When a sheet of TaReS4 in Pm (1 layer) is calculated with HSEsol, the conduction band minimum below the vacuum level is 4.68 eV.
When the (0001) face of scandia (Sc₂O₃) in R3̄c (d_slab = 9.4 Å) is calculated with DFT (r2SCAN), the conduction band minimum below the vacuum level is 3.81 eV.